Formula & Symmetry & Case & Theory & Remark & ¹⁷⁷Hf Fermi contact hyperfine interaction [MHz] & ¹⁷⁷Hf anisotropic hyperfine parameter b (A∥ = a + 2b) [MHz] \\
\hline
o-hafnium dioxide & Pca2$_1$ & Al–vacancy complex (Al$_{\mathrm{Hf}}$–v$_{\mathrm{O}}$), charge +2, spin 1/2, on the O site with 4 Hf at a mean 2.18 Å, about C1 symmetry, nucleus: Hf with 7 O at 2.04 to 2.50 Å, 2.5 Å from the atom with the most spin & r2SCAN on HSE06 geometries & the electron may be partly the host's own; the isotropic part lacks core polarization & -8.58 & 0.36 \\